Calculated properties

Q: What does GGA-PBE give for Ir₃Ni₃Pd₂Si₈ (Cm) (remark: doubtful: it includes the strain energy of another functional's geometry)?
A: The energy of mixing from PdNi3Si4 and PdIr3Si4 in the Pm structure is -8.867 meV/atom.